Calculated properties

Within PBEsol, a (010)-oriented surface of Ti3MoC4 [C2/m, no. 12] (6.1 Å thick layer) is found to have a surface energy σ of 3.6 J/m².
Within r2SCAN, a neutral strontium-site vacancy (V(Sr)) in SrHfB2C2 [P-3m1, no. 164] (simulation box of 24 atoms) is found to have a density of electronic states g(E) within roughly 0.4 eV on either side of the Fermi level of 0.227 states/eV per atom.
Within SCAN+rVV10, a (11-20)-oriented surface of Ga2Al3PAs4 [R3m, no. 160] (6.0 Å thick layer) is found to have an electron affinity χ of 5.0 eV.
Within LAK, Mg3AlSc2Cd2 [Immm] (remark: doubtful: it includes the strain energy of another functional's geometry) is found to have a formation energy referenced to the I4/mmm phases of Mg2ScCd and Al2ScCd of -22.64 meV atom⁻¹.
Within SevenNet-l3i5 (machine-learned potential), a (100)-oriented surface of ScInCrF6 [C2, no. 5] (11.6 Å thick layer) is found to have a surface energy σ of 0.3 J/m².
Within r2SCAN, K substituting for Ti in Ti3Sn [Pm-3m] (1 in 24) is found to have a substitution energy E_sub of 3.7 eV.
Within MS1, neutral tin on the tellurium site (Sn(Te)) (next to 2 Ba and 4 Sn) in BaSn2Te3 [Pmc2_1, no. 26] (24-atom supercell, referenced to the pure elements) (remark: doubtful: it includes the strain energy of another functional's geometry) is found to have a defect formation enthalpy ΔH_f of 2.0 eV.
Within r2SCAN, a neutral potassium-site vacancy (V(K)) (10-fold site) in K4W2OCl10 [I4/mmm, no. 139] (34-atom supercell, referenced to the pure elements) is found to have a defect formation enthalpy ΔH_f of 2.8 eV.
Within r²SCAN+rVV10, a (10-10)-oriented surface of Sc4Pd2AgIn [R-3m, no. 166] (5.5 Å thick layer) is found to have an E_vac − E_F of 3.6 eV.
A zinc-for-mercury substitution (Zn(Hg)) (site 2 of 4) in Cd3Hg4STe6 [P1, no. 1] (1/8 substitution) was studied in HSE06 (remark: doubtful: it includes the strain energy of another functional's geometry), where its substitution energy E_sub equals -0.7 eV.
Within PET-OMat-S (machine-learned potential), MnCuFe8Pd4Ni2 [I4/mmm, no. 139] is found to have a heat of formation of 0.0 eV/atom.
Within HSE06, an ultrathin sheet of SiTe (silicon monotelluride) [R-3m, no. 166] (thickness of 3 layers) is found to have an E_vac − E_F of 3.8 eV.
Within PBEsol+SOC, CoPd3 [I4/mmm, no. 139] is found to have a net magnetization of 0.7 μ_B/atom. Measurements on CoPd3 (phase not stated) find a saturation moment per atom of 0.84 μB.
rock-salt indium arsenide was studied in LDA, where its incompressibility equals 76 GPa. Measurements on it find a bulk modulus of 40.6 GPa (rock-salt, high-pressure phase, extrapolated to zero pressure, EDXD).
Within r²SCAN+rVV10, NaCrSe2 [R3m] is found to have a conduction-band effective mass of 0.41 m₀.
Within HSE06, the (010) surface of Li3BrI2 [Imm2] (13.1 Å film) is found to have a calculated minimum direct energy gap of 5.367 eV.